Simulation summary

Task: estimate the DFT-PBEsol result for MnFe3Si4 (R3, rhombohedral) (+1.6% biaxial strain in the (0001) plane) (remark: doubtful).
Answer: energy relative to the unstrained cell 8.319 meV/atom

Task: estimate the PET-OMAD-S (machine-learned potential) result for ordered Hf0.25Zr0.75Sb0.5P0.5 (P3m1, trigonal) (-1% biaxial strain in the (10-10) plane).
Answer: energy relative to the unstrained cell 2.610 meV/atom and mean in-plane stress, positive in tension -2.024 GPa

Task: estimate the SevenNet-0 (machine-learned potential) result for RhNiCu3Al5 (P4mm, tetragonal) (-2% biaxial strain in the (100) plane).
Answer: energy relative to the unstrained cell 2.699 meV/atom and mean in-plane stress, positive in tension -1.698 GPa

Q: What does BKS (force field) give for SiO2 (Ia-3d) (-0.75% biaxial strain in the (111) plane)?
A: The energy relative to the unstrained cell is 0.675 meV/atom and the mean in-plane stress, positive in tension is -0.767 GPa.

Task: estimate the DFT (LDA) result for A-La2O3 (-1% biaxial strain in the (11-20) plane).
Answer: energy relative to the unstrained cell 1.537 meV/atom and mean in-plane stress, positive in tension -1.648 GPa

Task: estimate the TM result for alpha-TeO2 (P4_12_12, tetragonal) (+1% uniaxial strain along [001]).
Answer: energy relative to the unstrained cell 0.350 meV/atom and uniaxial stress, positive in tension 0.959 GPa

Q: What does SOGGA give for MnFe2MgN (P4/mmm, tetragonal) (+2% biaxial strain in the (001) plane, other dimensions held)?
A: The energy relative to the unstrained cell is 11.67 meV/atom and the mean in-plane stress, positive in tension is 8.104 GPa.

Task: estimate the MACE-MPA-0 (machine-learned potential) result for Fe3AlN4 (R3m, rhombohedral) (+1.2% biaxial strain in the (0001) plane).
Answer: energy relative to the unstrained cell 2.707 meV/atom and mean in-plane stress, positive in tension 3.483 GPa

Task: estimate the DFT-PBEsol result for BaSrRhH5 (Imm2, orthorhombic) (+1.2% uniaxial strain along [100]).
Answer: energy relative to the unstrained cell 0.165 meV/atom and uniaxial stress, positive in tension 0.550 GPa

Q: What does DFT-r2SCAN give for GaAlSe2 (I4/mcm) (+0.5% biaxial strain in the (001) plane)?
A: The energy relative to the unstrained cell is 0.069 meV/atom and the mean in-plane stress, positive in tension is 0.311 GPa.

Task: estimate the r2SCAN+D3(BJ) result for laitakarite (Bi4Se3) (+1.2% uniaxial strain along [0001]).
Answer: energy relative to the unstrained cell 0.332 meV/atom and uniaxial stress, positive in tension 0.284 GPa

Q: What does r2SCAN+rVV10 give for WMo2Te6 (C2/m, monoclinic) (+1.2% biaxial strain in the (001) plane)?
A: The energy relative to the unstrained cell is 1.775 meV/atom and the mean in-plane stress, positive in tension is 0.863 GPa.